Calculated properties

| Crystal | Space group | Method | Remark | Formation energy [eV/atom] | lab value |
|---|---|---|---|---|---|
| Li2SnF6 | P-31m | RPA@r²SCAN | - | -2.93 | - |
| Cs-Na-Au-Bi compound CsNa<sub>2</sub>Au<sub>3</sub>Bi<sub>2</sub> | R-3m, #166 | AM05 | - | -0.28 | - |
| SnGe<sub>2</sub>SeTe<sub>2</sub> | P3m1, #156 | rVV10 | - | -0.23 | - |
| strontium molybdate(VI) (SrMoO<sub>4</sub>) | P2<sub>1</sub>/m, #11 | LDA | doubtful: it includes the strain energy of another functional's geometry | -2.81 | SrMoO4 (I41/a): formation enthalpy -370.3 kcal/mol (298 K) |